Computed values

B1 thorium monocarbide, (110) slab, outermost layer ThC, subsurface ThC by r²SCAN → surface energy σ 1.69 J/m²
B13C2 (R-3m), neutral C vacancy, C-rich by r²SCAN → formation energy of the unrelaxed defect 3.40 eV
Ca2RhB (R3m) by r2SCAN+rVV10 → single-layer strain on separation from the parent crystal 1.7 %, bulk interlayer spacing 7.65 angstrom, distance of closest approach between atoms of different layers 4.10 angstrom
YCuAl (P-62m), dilute limit of Si doping by r²SCAN (remark: it replaces Cu; with a chemical potential of -0.52 eV for the replaced atom) → enthalpy of solution from the pure element -1.60 eV